{"compound": "α-PbO2-type TiO2 with 1 Dy and 1 Ta both substituting for Ti per 16 formula units", "system": "most stable configuration found, fully relaxed cell", "method": "DFT (PBEsol)", "remark": "the same calculation in r2SCAN+rVV10 missed its lab check; the rutile cell can't hold a distortion that may lower it; these methods wrongly put other TiO2 phases below rutile; the α-PbO2-type cell's phonons weren't tested", "energy relative to the rutile phase [meV per formula unit]": -45.6}
{"compound": "gaseous TiCp(OH)3", "system": "name: (cyclopentadienyl)trihydroxotitanium", "method": "G0W0@ωB97X-D3(BJ)//ωB97X-D3(BJ)", "remark": "not checked against measurements", "binding energy of occupied level 1 (counted from the highest, with levels of like energy grouped) [eV]": 9.2, "binding energy of occupied level 2 (counted from the highest, with levels of like energy grouped) [eV]": 10.5, "binding energy of occupied level 3 (counted from the highest, with levels of like energy grouped) [eV]": 11.4, "binding energy of occupied level 4 (counted from the highest, with levels of like energy grouped) [eV]": 11.8, "binding energy of occupied level 5 (counted from the highest, with levels of like energy grouped) [eV]": 12.0, "binding energy of occupied level 6 (counted from the highest, with levels of like energy grouped) [eV]": 13.5}
{"compound": "GeAsSe", "space_group": "Pnna, orthorhombic", "system": "P_i", "method": "HSE06 hybrid DFT", "remark": "a lower state may be missing; a charge may not be stable; this method missed its lab check", "transition level above valence band (0/-1) [eV]": 1.06, "transition level below conduction band (0/-1) [eV]": 1.23}
{"compound": "Si diffusion along the (11-22)[1-100] symmetric tilt grain boundary in hcp Ru", "method": "RPBE", "remark": "the same calculation in r2SCAN missed its lab check", "migration barrier of the pair of substitutional Si and a vacancy on Ru sites (along [1-100]) [eV]": 1.62, "migration barrier of the pair of substitutional Si and a vacancy on Ru sites (along [11-2-3]) [eV]": 1.43, "migration barrier of the Si interstitial or interstitialcy (along [1-100]) [eV]": 2.92, "migration barrier of the Si interstitial or interstitialcy (along [11-2-3]) [eV]": 2.58}
{"compound": "Cu_Al at the CSL interface between NiAl(110) and bilayer graphene", "system": "one solute atom in 1.04 nm², cells matched 9:20 at the surfaces, in-plane twist 30°, graphene strains 0.8% and -1.2%", "method": "RPBE+D4", "remark": "the same calculation in r2SCAN missed its lab check; an idealized interface, with no sites tried inside the graphene", "Rice-Wang change in the work of separation per solute atom (negative if embrittling) (solute on the NiAl fracture surface) [eV]": -0.02}
{"compound": "SiHMe3 adsorbed on α-cristobalite SiO2(101) with 4.9 F per nm²", "system": "coverage 0.61 per nm², intact", "method": "ωB97M-V//r2SCAN+rVV10", "remark": "not checked against measurements", "adsorption energy (negative if bound) [eV]": -0.42}
{"compound": "ditungsten carbide (W2C)", "space_group": "P-31m, trigonal", "system": "Zn_W, Δμ_i ≤ 0 and vacancy E_f ≥ 0 as the only bounds on the rich limits, no limits from other compounds", "method": "r2SCAN meta-GGA", "remark": "not checked against measurements", "solution energy (W-rich, Zn from bulk Zn) [eV]": 1.14, "solution energy (C-rich, Zn from bulk Zn) [eV]": 1.10}
{"compound": "interstitial Ni in amorphous InGaZnO4", "system": "charge q = +2, E_F − E_VBM = E_g/2, mean of the per-cell minimum-energy sites", "method": "PBEsol on r2SCAN geometries", "remark": "not checked against measurements; a learned potential made the glass", "solution energy (against bulk Ni) [eV]": -0.71, "solution energy (against a free Ni atom) [eV]": -6.17}
{"compound": "LaAlO3 glass", "system": "reaction Al-O + NH3 → Al-NH2 + H-O of one molecule with one Al-O bond, local environment of one typical 1.81 Å bond: 4 O around the attacked Al, 2 Al and 2 La around the departing O, with angles of 94°, 97° and 158° to the bond at the latter", "method": "r2SCAN on r2SCAN+rVV10 geometries", "remark": "barely checked against measurements; a learned potential made the glass; other bonds change too; probably about 0.2 eV too low, to judge by coupled cluster on molecules; the search is unsure in glasses with a metal; the attacked bond doesn't fully break", "transition-state energy (relative to the free gas and the empty glass) [eV]": 2.41}
{"compound": "Zn2SiO4 glass", "system": "reaction Zn-O + H2 → Zn-H + H-O of one molecule with one Zn-O bond, single 3.36 Å bond chosen for low E_TS, 3 O around the attacked Zn, 1 Si and 2 Zn around the leaving O, whose other bonds make 65°, 113° and 139° with this one", "method": "PBE0-D3(BJ) on r2SCAN+rVV10 geometries", "remark": "a learned potential made the glass", "calculated gap of the cell at Γ (before the molecule comes) [eV]": 4.80, "calculated gap of the cell at Γ (with the molecule beside it, before it reacts) [eV]": 4.88}
{"compound": "a-In–Ga–Zn–O with cation ratio In:Ga:Zn = 10:1:1", "system": "O atom (bonded to 3 In; 2.88 Å from the defect) at interstitial H (charge -1; as H on metal; nearest metals In at 1.9 Å, In at 2.1 Å, Ga at 2.3 Å, Ga at 2.6 Å and In at 2.8 Å)", "method": "r2SCAN meta-GGA", "remark": "not checked against measurements; a learned potential made the glass; usually not the lowest form at this charge; without the cell's charged background, about 0.2 eV higher per unit of positive charge; with the core hole its sign may differ", "initial-state O 1s binding-energy shift (relative to its element's mean in the defect-free film) [eV]": -0.35, "initial-state O 1s binding-energy shift (relative to the same atom without the defect) [eV]": 0.05}
{"compound": "a regular C-C bond with added N near the interface of SiO2 on the polar faces of 4H-SiC (model 4)", "system": "1.1 Å into the 4H-SiC from interface 1, the Si face, (0001), of 4H-SiC against SiO2", "method": "r2SCAN meta-GGA", "remark": "one site in one model; one charge is only metastable; the passivant doesn't stay bonded at the defect; the defect moves or rebonds away from this site; includes a wider rearrangement of the stack; the same calculation in HSE06 missed its lab check", "transition level above valence band of 4H-SiC (+2/+1) [eV]": -0.76}
{"compound": "bare bixbyite Y2O3(111)", "system": "reaction Y(SCH3)* + CH3SH(g) → Y(SCH3)2* + H* (on O) at a top Y atom (originally bonded to 5 O), 1.94 nm² cell", "method": "RPBE//r2SCAN+rVV10", "remark": "not checked against measurements; a state may be metastable", "reaction energy of the ligand's uptake [eV]": -0.37}
{"compound": "clean (110) surface of InP", "system": "surface In atom (bonded to 3 P, and to N of the adsorbate; 0.3 Å below the adsorbate-free surface's top heavy atom) beside intact adsorbed SiMe2(NMe2)2, adsorption density 0.68 nm⁻²", "method": "r2SCAN on r2SCAN+rVV10 geometries", "Bader charge of In (ground state) [e]": 1.00, "Bader charge of In (with the core hole, counting its charge) [e]": 1.16}
{"compound": "HfZrO4", "space_group": "P21", "system": "Re on Hf's site, an ordered alloy", "method": "r2SCAN meta-GGA", "distance from the Re atom to its nearest neighbour, O (charge -5) [Å]": 2.04, "displacement of the Re atom from the lattice site (charge -5) [Å]": 0.95}
{"compound": "aqueous-phase [Hf(H2P2O7)(OH)2(H2O)4]", "system": "capped trigonal prismatic, singlet, ligand bound by 1 phosphoryl O, protonated at phosphoryl O ×2; ligand, in any protonation state: pyrophosphate", "method": "ωB97M-V/SMD//B3LYP-D4 with no outer waters", "intrinsic atomic orbital charge on Hf [e]": 1.75, "intrinsic atomic orbital charge on the H2P2O7 ligand [e]": -1.38, "mean intrinsic atomic orbital charge per water ligand [e]": 0.15, "mean intrinsic atomic orbital charge per hydroxide ligand [e]": -0.48, "intrinsic atomic orbital charge on the most positive H [e]": 0.441}
{"compound": "amorphous In-Ga oxide (In:Ga = 1:2)", "system": "Ga atom (bonded to 5 O; 3.47 Å from the defect) at interstitial H (charge -1; as H on metal; nearest metals In at 1.8 Å, In at 1.9 Å, Ga at 2.6 Å, Ga at 3.0 Å and Ga at 3.1 Å)", "method": "r2SCAN meta-GGA", "remark": "such values missed their lab check; a learned potential made the glass; usually not the lowest form at this charge; includes a lasting rearrangement of the glass", "quadrupole coupling C_Q of ⁷¹Ga [MHz]": 11.4, "field-gradient asymmetry η": 0.14}
{"compound": "amorphous In-Ga-Zn oxide (In:Ga:Zn = 3:2:1)", "system": "Ga atom (bonded to 5 O; to 6 O without the defect; 3.54 Å from the defect) at interstitial H (charge -1; as H on metal; nearest metals Zn at 1.8 Å, In at 1.8 Å, In at 2.7 Å, Zn at 3.3 Å and Zn at 3.3 Å)", "method": "r2SCAN meta-GGA", "remark": "not checked against measurements; a learned potential made the glass; usually not the lowest form at this charge; without the cell's charged background, about 0.2 eV higher per unit of positive charge; with the core hole its sign may differ", "initial-state Ga 1s binding-energy shift (relative to its element's mean in the defect-free film) [eV]": -0.01, "initial-state Ga 1s binding-energy shift (relative to the same atom without the defect) [eV]": 0.20}
{"compound": "SiH3(NiPr2) adsorbed on bare Ti(0001)", "system": "coverage 0.84 per nm², intact", "method": "vdW-DF2", "remark": "the same calculation in r2SCAN+rVV10 missed its lab check; at best metastable, as a reacted form is lower in r2SCAN+rVV10", "adsorption energy (negative if bound) [eV]": -0.43}
{"compound": "adsorbate-free α-Al2O3(0001)", "system": "band of the Hf-Cl stretch of Cl bonded to Hf (mixed with the motion of the slab's own bonds; 2 modes per cell) at the reacting site before the step HfCl3* → HfCl2* + Cl* (earlier: HfCl4 dissociates at its bond to Cl), 1.4 nm² supercell", "method": "DFT (PBEsol)", "remark": "not checked against measurements; other bonds also changed, which the equation doesn't show; less sure, as it couples to atoms that were held; rough, from few k-points", "infrared intensity (per cell, summed over both in-plane directions) [km/mol]": 69}
{"compound": "adsorbate-free Al(111) surface", "system": "ordered monolayer of the carboxylic acid C12H24O2 (R-COOH → RCOO* + ½ H2, R = undecyl), packing density 3.63 molecules/nm², 1 per supercell", "method": "BEEF-vdW on rev-vdW-DF2 geometries", "remark": "not checked against measurements", "work function of the uncoated surface [eV]": 4.28}
{"compound": "CO-precovered Rh(211) (7.5 CO per nm²) with adsorbed Rh(CH2CHCH2)(CO)2", "system": "1.07 nm² surface supercell", "method": "RPBE//rev-vdW-DF2", "remark": "the same calculation in rev-vdW-DF2 missed its lab check on clean surfaces; the layer rearranges into a higher form than its reference, and a lower one may exist", "adsorption energy (negative if bound) [eV]": 0.87}
{"compound": "bare Cu(111) slab", "system": "surface Cu atom (bonded to 9 Cu, and to O of the adsorbate; 0.1 Å above the adsorbate-free surface's top heavy atom; one of 2 alike) beside intact adsorbed SiMe(OMe)3, adsorption density 1.14 nm⁻²", "method": "r2SCAN ΔSCF on r2SCAN+rVV10 geometries", "remark": "its lab check passed, but had no case like this", "core-level Cu 2p3/2 binding energy (from the Fermi level, calibrated to one measured line) [eV]": 932.46, "core-level Cu 2p3/2 binding-energy shift (relative to the substrate's own line) [eV]": -0.34, "initial-state part of the Cu 2p3/2 shift (relative to the substrate's own line) [eV]": -0.41, "final-state (screening) part of the Cu 2p3/2 shift (relative to the substrate's own line) [eV]": 0.07}
{"compound": "AlOs", "space_group": "Pm-3m, cubic", "system": "free-standing 1.91 nm thick (110) film, conduction along [001] at 300 K, 9 atomic planes thick", "method": "PBEsol on rescaled r2SCAN geometries", "remark": "not checked against measurements", "ballistic conductance per width [G₀/nm]": 27.6, "ballistic conductance per cross-sectional area [×10¹⁵ S/m²]": 1.12, "ratio to the bulk's ballistic conductance per area": 0.886, "ratio to the bulk's conductivity (at the same constant relaxation time)": 0.687}